{"compound": "Al4PAs2Sb", "space_group": "R3m", "method": "MACE-MPA-0 (machine-learned potential)", "lowest optical phonon at the zone centre (negative if imaginary) [cm⁻¹]": 50.49}
{"compound": "CuTiHf", "space_group": "I4mm, tetragonal", "system": "-1.5% uniaxial strain along [100]", "method": "PBEsol", "remark": "without LO-TO splitting", "highest zone-center phonon [cm-1]": 248}
{"compound": "NaAg3ZrSe4", "space_group": "P-43m", "method": "HSE06", "electron effective mass [m_e]": 0.32}
{"compound": "PtV2HfS8", "space_group": "C2/m, monoclinic", "system": "on the lattice of HfSn2PtS8", "method": "PBEsol", "remark": "without LO-TO splitting", "highest zone-center phonon [cm-1]": 319}